When the surface reaction CHCCHC_ads → CCHC_ads + CH_ads on Ir(111) with an O precoverage of 5.8 × 10¹⁴ atoms/cm² (1.03 nm² cell) is calculated with r²SCAN+rVV10//rev-vdW-DF2 (remark: the same calculation in rev-vdW-DF2 missed its lab check on clean surfaces' barriers; the barrier may be too high, as the path starts above the reactants' lowest state; the layer rearranges into a higher form than its reference, and a lower one may exist), the activation barrier from the adsorbed reactant is 1.69 eV and the reverse activation barrier from the separately adsorbed products is 1.68 eV. When BH<sub>2</sub>Cl(a) → BH<sub>2</sub>(a) + Cl(a) on the Rh(100) facet is calculated with r²SCAN+rVV10//rev-vdW-DF2 (remark: the same calculation in rev-vdW-DF2 missed its lab check), the activation barrier from the adsorbed reactant is 0.01 eV and the energy of the transition state relative to the gas-phase reactant is -2.53 eV. We ran rev-vdW-DF2 on dissociation of adsorbed CH<sub>3</sub>F into CH<sub>3</sub>* and F* on Si-terminated Mo<sub>5</sub>Si<sub>3</sub>(110) (remark: this method missed its lab check; a structure isn't fully relaxed) and found that its activation barrier from the adsorbed reactant is 0.70 eV and its energy of the transition state relative to the gas-phase reactant is 0.49 eV. When the reaction IrCl(CO)3* → IrCl(CO)2* + CO* on Al/Ir-terminated IrAl(110) precovered with 5.9 CH3 per nm² (1.02 nm² cell) is calculated with optB88-vdW//rev-vdW-DF2 (remark: the same calculation in rev-vdW-DF2 missed its lab check on clean surfaces' barriers), the activation barrier from the adsorbed reactant is 0.39 eV, the energy of the transition state relative to the gas-phase reactant is -2.10 eV and the energy of the transition state less that on the clean surface, both relative to the gas is 0.74 eV. We ran RPBE//rev-vdW-DF2 on the reaction Al(C2H5)(MeCp)* → Al(MeCp)* + C2H5* on Al-terminated D023-ZrAl3(110) and found that its activation barrier from the adsorbed reactant is 0.18 eV. When the reaction Si3H8* → SiH3SiH2* + SiH3* on Si-terminated CoSi2(111) precovered with 3.4 (EtCp) per nm² (1.49 nm² cell) is calculated with rev-vdW-DF2 (remark: this method missed its lab check on clean surfaces' barriers; the layer has a lower arrangement that the search missed; only an estimate, as no saddle converged), the activation barrier from the adsorbed reactant is 3.09 eV and the energy of the transition state relative to the gas-phase reactant is 2.65 eV. When the reaction Ru(cyclo[CH2CHCHCHCHCH])(PhEt)* → Ru(PhEt)* + cyclo[CH2CHCHCHCHCH]* on Ru(10-15) (PhEt: ethylbenzene) is calculated with RPBE//rev-vdW-DF2 (remark: an adsorbate's ring lies on the surface, and has nearly left its metal), the activation barrier from the adsorbed reactant is 0.13 eV. We ran rev-vdW-DF2 on the reaction Al(CH3CH(CH2)CH3)2(iPr-amd)* → Al(CH3CH(CH2)CH3)2* + iPr-amd* on Al/Cu-terminated θ-CuAl2(101) (iPr-amd: N,N'-diisopropylacetamidinate) (remark: this method missed its lab check; the surface itself rearranges) and found that its activation barrier from the adsorbed reactant is 0.43 eV and its energy of the transition state relative to the gas-phase reactant is -0.73 eV. We ran rev-vdW-DF2 on the reaction Al(CH3)2Cl* → Al(CH3)2* + Cl* on Al/Ni-terminated NiAl(110) precovered with 8.5 CO per nm² (0.94 nm² cell) (remark: this method missed its lab check on clean surfaces' barriers; the saddle has no imaginary mode on a rigid slab) and found that its activation barrier from the adsorbed reactant is 0.36 eV. When CH<sub>2</sub>CCC_ad → CHCCC_ad + H_ad on the (010) facet of ScSi terminated by both Sc and Si (axis lengths c < a < b) is calculated with r²SCAN+rVV10//rev-vdW-DF2 (remark: the same calculation in rev-vdW-DF2 missed its lab check), the activation barrier from the adsorbed reactant is 1.17 eV. When the reaction AlF3* → AlF2* + F* on Al-terminated Ni2Al3(10-11) is calculated with rev-vdW-DF2 (remark: this method missed its lab check), the activation barrier from the adsorbed reactant is 0.79 eV and the energy of the transition state relative to the gas-phase reactant is -1.80 eV. We ran r²SCAN+rVV10//rev-vdW-DF2 on the elementary step (CH<sub>3</sub>)<sub>3</sub>CNH<sub>2</sub>* → (CH<sub>3</sub>)<sub>3</sub>CNH* + H* on EtCp-covered Mo(110) (2.3 EtCp nm⁻²) (1.75 nm² cell) (remark: the same calculation in rev-vdW-DF2 missed its lab check on clean surfaces' barriers) and found that its activation barrier from the adsorbed reactant is 0.77 eV. When Ni(CH<sub>2</sub>CHCH<sub>2</sub>)<sub>2</sub>(ads) → Ni(CH<sub>2</sub>CHCH<sub>2</sub>)(CH<sub>2</sub>CHCH)(ads) + H(ads) on NiSi<sub>2</sub>(111) (Si termination, Si precoverage 15.6 nm⁻²) (1.15 nm² cell) is calculated with rev-vdW-DF2 (remark: this method missed its lab check on clean surfaces' barriers; the surface itself rearranges; the layer rearranges into a higher form than its reference, and a lower one may exist), the activation barrier from the adsorbed reactant is 1.22 eV, the energy of the transition state relative to the gas-phase reactant is -0.75 eV and the energy of the transition state less that on the clean surface, both relative to the gas is 0.80 eV. When H<sub>2</sub>* → 2 H* on Co/Si-terminated CoSi(100) at 8.5 Cl nm⁻² precoverage (1.17 nm² cell) is calculated with rev-vdW-DF2 (remark: this method missed its lab check on clean surfaces' barriers; the surface itself rearranges), the activation barrier from the adsorbed reactant is 0.21 eV, the reverse activation barrier from the separately adsorbed products is 0.29 eV and the energy of the transition state less that on the clean surface, both relative to the gas is 0.33 eV. When the reaction Ru(EtCp)2* → Ru(cyclo[C(CHCH3)CHCHCHCH])(EtCp)* + H* on Al-terminated RuAl(100) precovered with 14.9 Al per nm² (1.61 nm² cell) is calculated with optB88-vdW//rev-vdW-DF2 (remark: the same calculation in rev-vdW-DF2 missed its lab check on clean surfaces' barriers; the barrier may be too high, as the path starts above the reactants' lowest state; the layer is metastable; only an estimate, as no saddle converged), the activation barrier from the adsorbed reactant is 1.95 eV, the energy of the transition state relative to the gas-phase reactant is 0.83 eV and the energy of the transition state less that on the clean surface, both relative to the gas is 0.44 eV. When AlH<sub>2</sub>Br(a) → AlH<sub>2</sub>(a) + Br(a) on the W(110) facet is calculated with RPBE//rev-vdW-DF2, the activation barrier from the adsorbed reactant is 0.80 eV and the energy of the transition state relative to the gas-phase reactant is -2.11 eV. When the reaction Sc(Me-amd)Cp2* → Sc(Me-amd)(Cp)* + (Cp)* on Al/Sc-terminated Al3Sc(111) precovered with 3.4 C2H5 per nm² (2.03 nm² cell, Me-amd: N,N'-dimethylacetamidinate) is calculated with rev-vdW-DF2 (remark: this method missed its lab check on clean surfaces' barriers), the activation barrier from the adsorbed reactant is 1.08 eV. We ran rev-vdW-DF2 on the reaction SiH4* → SiH3* + H* on Si-terminated tetragonal WSi2(112) precovered with 14.5 Si per nm² (1.24 nm² cell) (remark: this method missed its lab check on clean surfaces' barriers; the surface itself rearranges; the layer rearranges into a lower form than its reference; an adsorbed state may be short-lived; the search may have missed a lower arrangement of the layer) and found that its activation barrier from the adsorbed reactant is 0.43 eV. We ran rev-vdW-DF2 on the reaction cyclo[C(CH3)(NCH3)N(CH3)SiH2]* → SiH2C(CH3)(NCH3)2* on Ni/Si-terminated NiSi(010) (axes b < a < c) (remark: this method missed its lab check; a bond is so stretched that an adsorbate may be little more than its pieces; the barrier may be far too high, as the path may not begin at the reactant's lowest pose; only an estimate, as no saddle converged) and found that its activation barrier from the adsorbed reactant is 0.34 eV. We ran RPBE//rev-vdW-DF2 on the reaction Ni(CH2CHCH2)(Cp)* → Ni(Cp)* + CH2CHCH2* on Ni-terminated δ-Ni2Si(100) (axes b < a < c) precovered with 3.8 Cl per nm² (1.05 nm² cell) (remark: the layer rearranges into a higher form than its reference, and a lower one may exist; the barrier may be too high, as the path starts above the reactants' lowest state; the reactant is unbound in this method, so this means little) and found that its activation barrier from the adsorbed reactant is 0.28 eV. When the TiSi<sub>2</sub>(131) surface step SiIN(CH<sub>3</sub>)<sub>2</sub>(ad) → SiN(CH<sub>3</sub>)<sub>2</sub>(ad) + I(ad) (Strukturbericht C54, Si/Ti-terminated, cell edges a < b < c) is calculated with optB88-vdW//rev-vdW-DF2 (remark: the same calculation in rev-vdW-DF2 missed its lab check; a bond is so stretched that an adsorbate may be little more than its pieces), the activation barrier from the adsorbed reactant is 0.38 eV. When the cleavage of AlClI<sub>3</sub>* into AlI<sub>3</sub>* and Cl* on Al/Cu-terminated η2-CuAl(001) (setting with b shortest and a longest) is calculated with optB88-vdW//rev-vdW-DF2 (remark: the same calculation in rev-vdW-DF2 missed its lab check), the activation barrier from the adsorbed reactant is 0.01 eV. When CoCl<sub>2</sub>* → CoCl* + Cl* on Al-precovered Al/Co-terminated CoAl(110) (14.3 Al/nm²) (0.91 nm² cell) is calculated with rev-vdW-DF2 (remark: this method missed its lab check on clean surfaces' barriers; an adsorbed state may be short-lived; it may split as it lands), the activation barrier from the adsorbed reactant is 0.27 eV. When SiHF<sub>2</sub>* → SiF<sub>2</sub>* + H* on the Mo/Si-terminated (110) surface of tetragonal MoSi<sub>2</sub> is calculated with rev-vdW-DF2 (remark: this method missed its lab check; the saddle has no imaginary mode on a rigid slab; the saddle is mainly another motion than the bond's breaking), the activation barrier from the adsorbed reactant is 0.23 eV. When the reaction HfH(cyclo[CCHCHCHCH])(NH)* → HfH(NH)* + cyclo[CCHCHCHCH]* on Hf/N-terminated HfN(100) is calculated with RPBE//rev-vdW-DF2 (remark: a much lower path may exist), the activation barrier from the adsorbed reactant is 2.54 eV. When the reaction Rh(CH2CHCH2)(CH2CHCH)* → Rh(CH2CHCH2)* + CH2CHCH* on Al/Rh-terminated RhAl(110) precovered with 11.9 Al per nm² (1.01 nm² cell) is calculated with RPBE//rev-vdW-DF2 (remark: DFT didn't follow the whole path), the activation barrier from the adsorbed reactant is 0.40 eV and the reverse activation barrier from the separately adsorbed products is 1.94 eV.